amorphous indium-zinc oxide (1:5 In:Zn), Zn atom (neighbours O at 1.94, 1.95 and 2.02 Å; H at 1.77 Å; nearest metal Zn at 2.70 Å; 1.77 Å from the defect) at an O vacancy holding one H (charge +1; as H on metal; the missing O was bonded to 4 Zn; nearest metals Zn at 1.9 Å, Zn at 1.9 Å, Zn at 2.1 Å, Zn at 2.6 Å and Zn at 3.2 Å)
functional: HSE06 on r2SCAN geometries
remark: such values missed their lab check; a learned potential made the glass
QCC C_Q for Zn-67: 20.3 MHz
ηQ: 0.04

amorphous gallium-zinc oxide (1:2 Ga:Zn), Zn atom (bonded to 4 O at 1.92 to 2.05 Å) (the higher in coupling of 2 such), undefected host, quenched structure no. 5
functional: r²SCAN
remark: such values missed their lab check; a learned potential made the glass
QCC C_Q for Zn-67: 18.6 MHz
ηQ: 0.12

amorphous indium-zinc oxide (1:2 In:Zn), Zn atom (bonded to 5 O; to 4 O without the defect; 2.56 Å from the defect) at interstitial H (charge +1; as a hydroxyl; nearest metals Zn at 2.4 Å, Zn at 2.5 Å, Zn at 2.6 Å, Zn at 2.7 Å and In at 2.7 Å)
functional: HSE06 on r2SCAN geometries
remark: such values missed their lab check; a learned potential made the glass; the sign means little, as η is near 1
QCC C_Q for Zn-67: -12.4 MHz

non-crystalline In–Ga–Zn oxide with [In]:[Ga]:[Zn] = 1:3:6, Zn atom (bonded to 4 O; 3.88 Å from the defect) at an O vacancy (charge 0; the missing O was bonded to 2 Ga and 2 Zn; nearest metals Ga at 1.5 Å, Zn at 1.6 Å, Zn at 2.3 Å, Ga at 2.7 Å and Ga at 3.5 Å)
functional: r²SCAN
remark: such values missed their lab check; a learned potential made the glass
QCC C_Q for Zn-67: -25.6 MHz
ηQ: 0.88